AM05 gives neutral copper in an interstitial position in MnHf₂Ba₃O₉ (space group P3̄m1, No. 164) (30-atom host supercell) (remark: doubtful: the moment doesn't fit the electron count, so bands are partly filled on this k-mesh) a total spin magnetic moment of the cell of 6.85 μ_B and a largest on-site spin moment of 3.373 μ_B.
hybrid DFT (HSE06) predicts that a neutral antimony-on-arsenic antisite defect (site 4 of 4) in Ga₆PAs₄Sb (space group Pm, No. 6) (24-atom host supercell) has a calculated max. energy gap near EF of 0.785 eV and a calculated electronic gap between occupied and empty levels of 0.785 eV.
DFT (r2SCAN) gives ScYLa₂ (112̄0) (space group R3m, No. 160) (3.5 Å slab) a WF of 2.72 eV.
DFT (r2SCAN) gives CuAg₅ (010) (space group Cm, No. 8) (5.6 Å slab) (remark: doubtful) an average DOS within approximately ±0.2 eV of the Fermi level of 0.344 states/eV per atom.
DFT (r2SCAN) gives Ni₃Ba₂NaO₆ (space group Fmmm, No. 69) a largest on-site spin moment of 0.382 μ_B.
DFT (r2SCAN) gives LiNaRb₂Te₂ (space group P4̄m2, No. 115) an elastic modulus C44 of 7.99 GPa, a Poisson's ratio (Hill) of 0.279, a polycrystalline longitudinal sound velocity of 2.957 km/s, a speed of sound (shear waves, polycrystal) of 1.639 km/s and a θD from elastic constants of 165.7 K.
PBE0-1/3 predicts that SnCdCu₂Te₄ (space group I4̄2m, No. 121) (remark: doubtful) has a calculated max. energy gap near EF of 1.812 eV.
GW (G0W0 from r2SCAN) gives Cs₂GeBr₆ (space group Fm3̄m, No. 225) a calculated smallest direct gap of 3.438 eV.
DFT-LDA predicts that indium-site lead (next to 2 Ir) in In₄IrBa (space group Pmma, No. 51) (site fraction 1/16) has an average DOS within approximately ±0.4 eV of the Fermi level of 0.332 states/eV per atom.
DFT (r2SCAN) gives MgAg2GeSe4 (space group I-4) a volume of 25.8 A^3/atom.
DFT-LDA gives the (11-20) surface of ZnInPS (space group R3m) (4.0 Å film) a calculated smallest direct gap of 2.169 eV.
DFT (r2SCAN) gives AgAlTeSe (space group I212121) a volume of 27.6 A^3/atom.
hybrid DFT (HSE06) predicts that a neutral H interstitial in vacancy-ordered double perovskite Rb2ZrCl6 (space group Fm-3m) (36-atom cell) has a calculated max. energy gap near EF of 4.176 eV, a total spin magnetic moment of the cell of 1 μ_B and a largest on-site spin moment of 0.424 μ_B.
BEEF-vdW gives BiInCs₂I₆ (101̄0) (space group R3̄, No. 148) (7.7 Å slab) (remark: doubtful: it includes the strain energy of another functional's geometry) a surface energy of 0.15 J/m².
DD-RSH-CAM predicts that chalcopyrite copper gallium telluride (space group I4̄2d, No. 122) has a calculated max. energy gap near EF of 1.459 eV and a calculated electronic gap between occupied and empty levels of 1.459 eV. Experimentally, it has a band gap of 1.23 eV (chalcopyrite).
DFT (PBEsol) predicts that a neutral arsenic-on-manganese antisite defect in MnLiAs (space group P4/nmm, No. 129) (24-atom host supercell) has an average DOS within approximately ±0.4 eV of the Fermi level of 0.310 states/eV per atom, a spin polarization ratio near the Fermi energy of -26.51 %, a total spin magnetic moment of the cell of 4.168 μ_B and a largest on-site spin moment of 3.419 μ_B.
HSEsol gives a (110)-oriented film of Hf₄C₃N (slab thickness ca. 11 Å, Miller indices {100} in the underlying cubic lattice, Ge substitution at the outermost C positions) a WF of 4.44 eV.
hybrid DFT (HSE06) gives a (101̄0)-oriented film of AlPdGd (~12 Å thick, outermost Gd replaced by Lu) a WF of 3.25 eV.
DFT (r2SCAN) predicts that AlCr₆Ge (space group Pm3̄, No. 200) has an average DOS within approximately ±0.4 eV of the Fermi level of 0.676 states/eV per atom.
EAM (force field) predicts that Au₄Ni (110) (space group I4/m, No. 87) (13.4 Å slab) has a surface energy of 1.27 J/m².
DFT (r2SCAN) gives AlIrMo (001) (space group Imma, No. 74) (11.2 Å slab) an average DOS within approximately ±0.2 eV of the Fermi level of 0.500 states/eV per atom.
DFT (r2SCAN) gives CuLi₅O₄ (100) (space group P1̄, No. 2) (9.9 Å slab) a VBM depth below vacuum of 4.47 eV.
rVV10 gives a neutral titanium monovacancy in MoTiS₂Se₂ (space group P3m1, No. 156) (24-atom cell, chemical potentials of the pure elements) (remark: doubtful: the cell, or its vacuum, may be too small for this result) an energy of formation of 3.96 eV.
r2SCAN+rVV10 gives Co₃Ta₄ (space group P6/mmm, No. 191) an average DOS within approximately ±0.4 eV of the Fermi level of 0.987 states/eV per atom.